First-principles data

According to optB88-vdW//rev-vdW-DF2, TiI4/C54-TiSi2(111) (Si termination, Cl precoverage 10.3 nm⁻²) (supercell area of 1.36 nm²) (remark: the same calculation in rev-vdW-DF2 missed its lab check on clean surfaces; the surface itself rearranges; the layer rearranges into a lower form than its reference; it may split as it lands; an adsorbed state may be short-lived; the layer has a lower arrangement that the search missed; may include a further rebuilding of the surface; it binds differently on the clean surface) has a change in adsorption energy relative to the clean surface (positive = weaker binding) of 0.65 eV. According to rev-vdW-DF2, atomic H adsorbed on Ni/Si-terminated NiSi(111) precovered with 1.9 (Cp) per nm² (supercell area of 1.54 nm²) (remark: this method missed its lab check on clean surfaces; the clean surface's cell may differ in width) has a change in adsorption energy relative to the clean surface (positive = weaker binding) of 0.02 eV. According to RPBE//rev-vdW-DF2, SiH(CH3)3 adsorbed on CH3-precovered Ir(111) with 7.8 CH3 per nm² (supercell area of 1.03 nm²) (remark: the same calculation in rev-vdW-DF2 missed its lab check on clean surfaces; it may split as it lands) has a change in adsorption energy relative to the clean surface (positive = weaker binding) of -0.17 eV. At the r2SCAN+rVV10//rev-vdW-DF2 level, MoO2Cl on Si-precovered Mo(110) (16.9 Si/nm²) (supercell area of 1.12 nm²) (remark: the same calculation in rev-vdW-DF2 missed its lab check on clean surfaces; an adsorbed state may be short-lived) shows a change in adsorption energy relative to the clean surface (positive = weaker binding) of 2.28 eV. According to rev-vdW-DF2, Al(dmap)(CH3) adsorbed on Al-terminated θ-CuAl2(001) precovered with 10.9 O per nm² (1.83 nm² cell, dmap: 1-dimethylamino-2-propoxide) (remark: this method missed its lab check on clean surfaces; the surface itself rearranges; the layer rearranges into a lower form than its reference; the clean surface's cell may differ in width) has a change in adsorption energy relative to the clean surface (positive = weaker binding) of -1.09 eV. At the optB88-vdW//rev-vdW-DF2 level, HCOOH adsorbed on CH2CHCH2-precovered Rh(111) with 3.0 CH2CHCH2 per nm² (supercell area of 1.01 nm²) (remark: the same calculation in rev-vdW-DF2 missed its lab check on clean surfaces; an adsorbed state may be short-lived) shows a change in adsorption energy relative to the clean surface (positive = weaker binding) of 0.18 eV. According to rev-vdW-DF2, AlI3 on Al/Ir-terminated IrAl(110) with 7.8 preadsorbed Cl atoms/nm² (supercell area of 1.02 nm²) (remark: this method missed its lab check on clean surfaces; the layer rearranges into a higher form than its reference, and a lower one may exist; it may split as it lands; it binds differently on the clean surface) has a change in adsorption energy relative to the clean surface (positive = weaker binding) of 2.54 eV. According to rev-vdW-DF2, COOH adsorbed on the (0001) face of ruthenium already covered with 1.9 cyclopentadienyl ligands per square nanometer (supercell area of 1.59 nm²) (remark: this method missed its lab check on clean surfaces; the clean surface's cell may differ in width) has a change in adsorption energy relative to the clean surface (positive = weaker binding) of -0.09 eV. At the RPBE//rev-vdW-DF2 level, Al(CH3)2* on Al/Ni-terminated NiAl(110) precovered with 8.5 CO/nm² (supercell area of 0.94 nm²) (remark: the same calculation in rev-vdW-DF2 missed its lab check on clean surfaces; it binds differently on the clean surface) shows a change in adsorption energy relative to the clean surface (positive = weaker binding) of 0.64 eV. At the r2SCAN+rVV10//rev-vdW-DF2 level, IrH(PF3)4 adsorbed on Si-terminated IrSi(011) (axes b < a < c) precovered with 5.1 Cl per nm² (supercell area of 1.57 nm²) (remark: the same calculation in rev-vdW-DF2 missed its lab check on clean surfaces; it binds differently on the clean surface) shows a change in adsorption energy relative to the clean surface (positive = weaker binding) of 0.72 eV. According to RPBE//rev-vdW-DF2, H2 adsorbed on Al/Sc-terminated Al3Sc(111) precovered with 13.8 N per nm² (1.16 nm² cell) (remark: the same calculation in rev-vdW-DF2 missed its lab check on clean surfaces; the surface itself rearranges; the layer rearranges into a lower form than its reference; the layer is metastable; it binds differently on the clean surface) has a change in adsorption energy relative to the clean surface (positive = weaker binding) of 0.10 eV. According to optB88-vdW//rev-vdW-DF2, Al(CH3)3F adsorbed on Al-terminated RuAl(100) precovered with 16.7 F per nm² (supercell area of 1.07 nm²) (remark: the same calculation in rev-vdW-DF2 missed its lab check on clean surfaces; the surface itself rearranges; an adsorbed state may be short-lived; the search may have missed a lower arrangement of the layer; it binds differently on the clean surface) has a change in adsorption energy relative to the clean surface (positive = weaker binding) of 2.33 eV. According to RPBE//rev-vdW-DF2, TaBr5 adsorbed on Al-terminated Al3Ta(110) precovered with 7.2 Br per nm² (supercell area of 1.4 nm²) (remark: the same calculation in rev-vdW-DF2 missed its lab check on clean surfaces; the surface itself rearranges; may include a further rebuilding of the surface; it binds differently on the clean surface) has a change in adsorption energy relative to the clean surface (positive = weaker binding) of 1.25 eV.